First-principles data

When HfO₂:La,Y (antipolar Pbca, La = 3.12% of cations, Y = 3.12% of cations, compensating V_O = 1.56% of O sites) (stress-free, one quasi-random Hf30LaYO63 cell) is calculated with r2SCAN+rVV10, the volume per cation site is 33.35 Å³.

We ran r2SCAN meta-GGA on an In atom (bonded to 6 O; 3.89 Å from the defect) at an O vacancy with one H 2.2 Å away (charge -1; as H on metal; the missing O was bonded to 2 Ga and 1 Zn; the metals nearest to the vacant site are Ga at 1.6 Å, Ga at 1.6 Å, Zn at 2.1 Å, Ga at 3.2 Å and Zn at 3.4 Å) in a-InGaZnO₄ (cooling rate 3 K/ps) (remark: such values missed their lab check, which had only other elements; a learned potential made the glass; metals trap two of the electrons, and in HSE06 such forms are almost never as stable as charge +1) and found that its quadrupole coupling C_Q of ¹¹⁵In is -191 MHz and its field-gradient asymmetry η is 0.57.